With DFT-HSE06, we obtain for ZrNb2N3 (P-6m2, #187) an E_f of -1.41 eV atom⁻¹.
With PET-OMat-S (machine-learned potential), we obtain for BaIrNiCu (R3m, #160) ((0001)-plane biaxial strain: +0.8%) a lowest optical phonon frequency at Γ (imaginary shown as negative) of 48.40 cm-1.